Calculated properties

compound, symmetry, system, functional, remark, largest spin moment on one atom [μB], observed
post-perovskite MgGeO3, Cmcm, "Ru substituting for Ge, 1 in 6", DFT-LDA, "doubtful: differences from other cells or methods may come from unequal k-meshes, smearings or other settings", 1.276, -
potassium chromite, P6_3/mmc, "(11-20) surface, 4.6 Å thick layer", r2SCAN meta-GGA, not the ground state, 2.611, -
NaCoF3, Pnma, -, HISS, not the ground state, 2.757, "ordered moment = 3.4 μB (for Co, 4.2 K)"
La2NiPtO6, C2/m, "neutral Pt-on-La antisite, 30-atom cell", HSE06 hybrid DFT, not the ground state, 1.726, -